Calculated properties

La17Sc15O48 in P-1 was studied in DFT (r2SCAN), where its static relative permittivity equals 34.
CaPdSb in Pnma was studied in r²SCAN+rVV10, where its signed spin polarisation of the current (majority +, minority −) equals 0.0 %, its r.m.s. velocity on the Fermi surface equals 5.28 10⁵ m/s, its min. plasma freq. over all directions equals 3.09 eV, its product of bulk resistivity and electron mean free path equals 18.7 10⁻¹⁶ Ω m², its ρλ along the best axis equals 12.1 10⁻¹⁶ Ω m² and its ρλ along the worst axis equals 27.2 10⁻¹⁶ Ω m².
Within DFT (r2SCAN), CsZrAu4 in P6/mmm is found to have a theoretical density of 10.42 g/cc, a cohesive energy of 3.67 eV atom⁻¹ and a DOS(EF) of 0.555 per eV per atom.
Within DFT (r2SCAN), natrotantite (Na2Ta4O11) is found to have a static relative permittivity of 54.
Within DFT (r2SCAN), Y4As3Se in Pm-3m is found to have a formation energy of -1.9 eV atom⁻¹.
Within DFT (r2SCAN), coesite (SiO2) is found to have a conduction-band effective mass of 0.48 m_0. In experiments on SiO2 (amorphous), the electron mass is 0.5 m_e (film, tunnelling effective mass, thermally grown thin oxide, Fowler-Nordheim tunnelling).
NaMnBeGe2 in P4/nmm was studied in DFT (r2SCAN), where its largest site-resolved magnetic moment equals 3.74 μB, its μ0M equals 0.00 T, its absolute value of the spin polarization at EF equals 0.0 % and its energy of the lowest non-ferromagnetic order relative to the ferromagnetic state equals -146 meV per magnetic atom.
Within rev-vdW-DF2, CaSi2H4I2 in P3m1 is found to have a theoretical density of 2.83 g/cc and a decomposition energy ΔEd (compound minus competing phases) of 79 meV atom⁻¹.